crystal  symmetry  system  method  remark  formation energy [eV]
Sr3Ni3Ga4  R3m, No. 160  neutral Ga vacancy (6-fold site), supercell size: 30 atoms, reference: pure elements  r²SCAN  -  2.0
Hf5Si4  P-31m, No. 162  neutral Si vacancy (8-fold site), 54-atom supercell, Si-rich conditions  r²SCAN  -  0.8
TiCu3Zn4  P4/mmm, No. 123  neutral Zn vacancy, supercell size: 32 atoms, reference: pure elements  HSE06  doubtful: it includes the strain energy of another functional's geometry  1.3
YSc4  I4/mmm, No. 139  neutral antisite Y on the Sc sublattice (next to 12 Sc), 25-atom supercell, Y-rich conditions  PBEsol  -  0.1
Ga3NPAs  P3m1, No. 156  neutral H at an interstitial site, supercell size: 48 atoms, reference: pure elements  MS-B86bl  doubtful: it includes the strain energy of another functional's geometry  -0.1
In5N2As2Sb  Cm, No. 8  neutral As vacancy (site 2 of 2), supercell size: 30 atoms, reference: pure elements  r²SCAN  doubtful: it includes the strain energy of another functional's geometry  1.0
YIrBi  P31m, No. 157  neutral interstitial Y, supercell size: 27 atoms, reference: pure elements  r2SCAN-L  doubtful: it includes the strain energy of another functional's geometry  2.2
In4Bi3  R-3, No. 148  neutral In vacancy (site 2 of 3), 28-atom supercell, In-rich conditions  r²SCAN  -  0.0